DFT results

1. Pb$_7$S$_3$Se$_4$ [C2/m, #12], (100) surface, 8.6 Å thick layer: HSE06 ionization potential 4.8 eV
2. Ni$_2$Fe$_3$Mn$_2$ [C2/m, #12], (100) surface, 9.9 Å thick layer: SCAN+rVV10 (remark: not the ground state) density of states within about 0.2 eV of the Fermi level 0.954 states/eV per atom, spin polarisation near the Fermi level -32.02 %, largest spin moment on one atom 3.255 μB
3. L12 Pd$_3$V, Ag substitutional on vanadium, on 1 of 8 sublattice sites: r²SCAN lattice constant a 3.884 Å, mean distance from the doped site to its 12 nearest neighbours 2.805 Å, change in volume per atom 0.151 %
4. lacunar spinel AlV$_4$S$_8$ [F$\bar{4}$3m, #216], Se substitutional on S (4-fold site), on 1 of 16 sublattice sites: r²SCAN density of states within about 0.4 eV of the Fermi level 0.300 states/eV per atom, spin polarisation near the Fermi level -35.90 %, net spin moment of the cell 10 μB, largest spin moment on one atom 1.344 μB
5. GaNa$_4$I$_5$ [C2/m, #12], (010) surface, 9.1 Å thick layer: HISS calculated band gap 4.0 eV
6. Si$_6$CGe$_5$ [C222, #21], neutral interstitial Ge, 24-site supercell, all Δμ = 0 relative to the elemental phases: r²SCAN defect formation energy 3.5 eV
7. MnRh5In4 [P4/mmm], (110) surface, 6.7 Å film: HSE06 net moment 0.5 μB per atom
8. AlAgYCa [F$\bar{4}$3m, #216], (110) surface, 7.7 Å thick layer: HSE06 density of states within about 0.2 eV of the Fermi level 0.541 states/eV per atom